Calculated properties

crystal; symmetry; method; one-dimensional r.m.s. amplitude of vibration of niobium atoms at 298 K [Å]; one-dimensional r.m.s. amplitude of vibration of copper atoms at 298 K [Å]; one-dimensional r.m.s. amplitude of vibration of gallium atoms at 298 K [Å]
Ga₂CuNb; P4/mmm, No. 123; r2SCAN meta-GGA; 0.060; 0.090; 0.075